Crystal & Space group & System & Theory & Ionization energy [eV] \\
\hline
ordered ReS0.5Te1.5 & P-1 & sheet, 2-layer stack & r2SCAN+D3(BJ)-ATM & 4.97 \\
Cs2Pb2STe2 & C2/m & (010) surface, 7.9-Å-thick slab & GAM & 3.89 \\
SSe3TeZn5 & R3m & (11-20) surface, 4.0-Å-thick slab & PBEsol+D3(BJ) & 5.94 \\
Cs3FH2 & I4/mmm & (110) surface, 6.1-Å-thick slab & DFT (PBEsol) & 2.98 \\
MgCd2ZnS4 & R3m & (11-20) surface, 10.0 Å film & GAM & 6.13 \\
BiCsHIn & P3m1 & (11-20) surface, 4.8-Å-thick slab & AM05 & 3.53 \\
As2In3P & Imm2 & (100) surface, 6.4-Å-thick slab & DFT-LDA & 5.15 \\
CdO3Zn2 & Cc & (010) surface, 10.1-Å-thick slab & hybrid DFT (HSE06) & 6.35 \\
AgCd2GaSe4 & I-42m & (100) surface, 12.0-Å-thick slab & DFT (r2SCAN) & 6.11 \\
Br4HgPb2 & C2/m & (001) surface, 21.7-Å-thick slab & DFT-LDA & 6.71 \\
F6Rb2Si & Fm-3m & (110) surface, 8.9-Å-thick slab & DFT (r2SCAN) & 8.52 \\
SrAu2SiSe4 & I222 & (100) surface, 9.8 Å film & PBEsol+D3 & 5.18 \\